DFT results

According to DFT-r2SCAN, the Hf3Ge2/CdS(0001) metal-semiconductor junction has an interface energy of -0.26 J/m².
According to DFT-r2SCAN, the NbH2/ZnO(000-1) metal-semiconductor junction has an interface energy of -1.36 J/m².
At the DFT-r2SCAN level, the YAg/Si(110) metal-semiconductor junction shows an interface energy of -1.09 J/m².
According to DFT-r2SCAN, the Ni5Ga3/AlN(10-10) metal-semiconductor junction has an interface energy of 2.20 J/m².